4H-SiC, pair made of a vanadium substitutional on Si and H in an interstitial position, 4H polytype, charge +1, spin 1/2, on the quasi-cubic site of Si, about C1 symmetry, nucleus: C with 3 Si at 1.87 to 1.91 Å and 1 V at 1.89 Å, 1.89 Å from the atom with the most spin; PBEsol on HSE06 geometries; A_iso(¹³C): -11.1 MHz; dipolar ¹³C hyperfine coupling constant T (A∥ = a_iso + 2T): -1.06 MHz; ∫(ρ↑ − ρ↓) dV over the atom's Voronoi cell: -0.019 electrons
C [Fd-3m], O on C's site next to O on C's site, charge -1, spin 1/2, about Cs symmetry, nucleus: C with 4 C at 1.53 to 1.55 Å, 2.33 Å from the atom with the most spin, mean of 2 alike; DD-PBE0 on HSE06 geometries; A_iso(¹³C): 41.0 MHz; dipolar ¹³C hyperfine coupling constant T (A∥ = a_iso + 2T): 3.83 MHz; ∫(ρ↑ − ρ↓) dV over the atom's Voronoi cell: 0.034 electrons
monoclinic HfO2 [P21/c], C_O-Sr_Hf associate, charge -1, spin 1/2, on the O site with 3 Hf at a mean 2.08 Å, about C1 symmetry, nucleus: C with 1 O at 1.47 Å and 2 Hf at 2.15 to 2.25 Å, part of the defect and with the most spin; hybrid DFT (HSE06); A_iso(¹³C): 76.4 MHz; dipolar ¹³C hyperfine coupling constant T (A∥ = a_iso + 2T): 64.3 MHz; ∫(ρ↑ − ρ↓) dV over the atom's Voronoi cell: 0.720 electrons; atomic s spin population ρs (PAW sphere): 0.023 electrons; local p-channel spin population (PAW-sphere projection): 0.345 electrons
α-Al2O3 [R-3c], C on O's site next to Si on Al's site, charge +2, spin 1/2, about C1 symmetry, nucleus: C with 1 O at 1.53 Å, 1 Si at 1.87 Å and 2 Al at 2.07 to 2.09 Å, part of the defect and with the most spin; PBEsol on HSE06 geometries; A_iso(¹³C): 58.7 MHz; dipolar ¹³C hyperfine coupling constant T (A∥ = a_iso + 2T): 65.5 MHz; ∫(ρ↑ − ρ↓) dV over the atom's Voronoi cell: 0.639 electrons